* C diffusion along the (11-23)[1-100] symmetric tilt grain boundary in hcp Ru: DFT-PBEsol (remark: the same calculation in r2SCAN missed its lab check) energy of the segregated solute minus that at its most stable site in bulk Ru -1.28 eV